DFT results

When a nearest-neighbor Hf_Zr–O_i pair in m-ZrO2 (charge +1, spin 1/2, about C1 symmetry, nucleus: Zr with 8 O at 2.07 to 2.58 Å, 2.58 Å from the atom with the most spin) is calculated with r²SCAN on HSE06 geometries (remark: this charge is never the stable one; the isotropic part is numerically unsure by about 3 MHz; the isotropic part lacks core polarization; in a test radical the isotropic part was over 25% off the all-electron value), the a_iso(⁹¹Zr) is 2.95 MHz.
We ran DD-PBE0 on HSE06 geometries on a nearest-neighbor N_O–Si_Hf pair in ordered Hf0.5Zr0.5O2 in Pc (polar orthorhombic phase, Hf and Zr in alternate (001) planes, charge 0, spin 1/2, on the O site with 2 Hf and 1 Zr at a mean 2.11 Å, about C1 symmetry, nucleus: Zr with 6 O at 2.11 to 2.31 Å and 1 N at 2.32 Å, 2.32 Å from the atom with the most spin) (remark: this charge is never the stable one; the isotropic part is numerically unsure by about 3 MHz; the isotropic part lacks core polarization) and found that its a_iso(⁹¹Zr) is 13.2 MHz.